Calculated properties

Sr2TeO5 [C2/c, #15] / PBEsol / average distance from the Sr site to its 7 nearest neighbors: 2.568 Å